{"compound": "LaCuO2", "space_group": "P6_3/mmc, No. 194", "method": "r²SCAN", "energy separation between the two highest valence bands [eV]": 0.00}